Computed values

Hg2S (Cmcm, No. 63) was studied in r2SCAN+rVV10, where its density equals 9.58 g/cm³, its energy above competing phases equals 56 meV/atom and its cohesive energy equals 1.63 eV/atom.
Within r2SCAN+rVV10, Tl2WCl6 (I4/mmm) is found to have a density of 5.73 g/cm³, an energy above competing phases of -32 meV/atom and a cohesive energy of 3.54 eV/atom.
Within r2SCAN+U, Cr5Cs12F7O16 (C2, No. 5) is found to have a density of 4.22 g/cm³ and an energy above competing phases of 28 meV/atom.
Within DFT (r2SCAN), CoNiSi (Pnma, No. 62) is found to have a density of 7.58 g/cm³, an energy above competing phases of 6 meV/atom, a cohesive energy of 5.10 eV/atom and a states at Fermi level of 0.53 per eV per atom.